Q: What does optPBE-vdW give for As4Se5 [P21/m]?
A: The effective mass of electrons is 0.49 m₀.

Q: What does rVV10 give for F7PSi [P-1, triclinic] (remark: doubtful)?
A: The effective mass of electrons is 2.24 m₀.

Q: What does AM05 give for Br5ClCsInPb [P1, triclinic] (at 3 GPa)?
A: The effective mass of electrons is 0.65 m₀.

Q: What does BLYP give for BiO6SrTa [P312, trigonal]?
A: The effective mass of electrons is 0.49 m₀.